Calculated properties

Q: What does r²SCAN+D3(BJ) give for a sheet of SnSSe (space group Pm) (2 layers)?
A: The ⟨dNN⟩ is 2.614 Å, the geometric thickness (center to center of the outermost atoms) is 9.376 Å and the average spacing between neighboring layers is 6.142 Å.

Q: What does DFT (PBEsol) give for the ilmenite LN(0001) surface (14.2 Å slab)?
A: The ⟨dNN⟩ is 1.922 Å, the distance between the top and bottom atomic planes of the slab is 12.42 Å and the closest atom–atom distance is 1.881 Å.

Task: estimate the r²SCAN+D3(BJ) result for a free-standing 2D crystal of monoclinic ordered W0.75Mo0.25S1.75Te0.25 (space group Cm) (N = 2 layers).
Answer: ⟨dNN⟩ 2.425 Å, geometric thickness (center to center of the outermost atoms) 10.04 Å and average spacing between neighboring layers 6.444 Å

Q: What does DFT (PBE) give for the hcp zinc(11-20) surface (9.2 Å slab)?
A: The ⟨dNN⟩ is 2.569 Å, the distance between the top and bottom atomic planes of the slab is 7.957 Å and the closest atom–atom distance is 2.527 Å.

Task: estimate the DFT (PBEsol) result for the monoclinic ordered In0.5Ga0.5Sb(010) surface (space group Cm) (8.6 Å slab).
Answer: ⟨dNN⟩ 2.786 Å, distance between the top and bottom atomic planes of the slab 6.374 Å and closest atom–atom distance 2.685 Å

Q: What does r2SCAN meta-GGA give for the (001) surface of rock-salt PbTe (space group Fm-3m) (12.9 Å film)?
A: The ⟨dNN⟩ is 3.064 Å, the distance between the top and bottom atomic planes of the slab is 9.864 Å and the closest atom–atom distance is 3.048 Å.

Task: estimate the r2SCAN meta-GGA result for the (11-20) surface of Pb5S3Se2 (space group R-3m) (8.5 Å film).
Answer: ⟨dNN⟩ 2.774 Å, distance between the top and bottom atomic planes of the slab 6.545 Å and closest atom–atom distance 2.732 Å

Task: estimate the DFT (PBEsol) result for a thin (111)-oriented layer of iron (ca. 7 Å thick, outermost iron exchanged for nickel).
Answer: ⟨dNN⟩ 2.350 Å, geometric thickness (center to center of the outermost atoms) 6.212 Å and shortest interatomic distance between a substituted site and the remainder of the film 2.297 Å

Task: estimate the DFT (PBEsol) result for the rhombohedral ordered PbS0.8Se0.2(11-20) surface (space group R-3m) (6.3 Å slab).
Answer: ⟨dNN⟩ 2.756 Å, distance between the top and bottom atomic planes of the slab 4.167 Å and closest atom–atom distance 2.646 Å

Q: What does DFT (PBE) give for the L12 Cu3Pt(111) surface (6.5 Å slab)?
A: The ⟨dNN⟩ is 2.606 Å, the distance between the top and bottom atomic planes of the slab is 4.284 Å and the closest atom–atom distance is 2.599 Å.

Task: estimate the DFT (PBE) result for the (11-20) surface of HgZnSe2 (space group R3m) (4.2 Å film).
Answer: ⟨dNN⟩ 2.465 Å, distance between the top and bottom atomic planes of the slab 2.754 Å and closest atom–atom distance 2.400 Å

Q: What does DFT (PBE) give for the (110) surface of RbAu (space group Pm-3m) (17.8 Å film)?
A: The ⟨dNN⟩ is 3.590 Å, the distance between the top and bottom atomic planes of the slab is 14.79 Å and the closest atom–atom distance is 3.573 Å.